Calculated properties

[r2SCAN+rVV10] BaMnSe3 (space group C2/c): net spin moment = 0.00 Bohr magnetons per atom
[r2SCAN+U+rVV10 shifted to the HSE06 gap] monoclinic silver vanadium bromide AgVBr4 (space group C2/c): refractive index approximately perpendicular to (001) at a wavelength of 589 nm = 2.24, 589 nm refractive index along an indicatrix axis inclined at 9° to a = 2.60, n (E ∥ b, λ = 589 nm) = 3.38